Calculations on Nb5Bi (No. 65) with AM05 yield a N(E) within ~0.2 eV of EF of 0.867 states/eV per atom.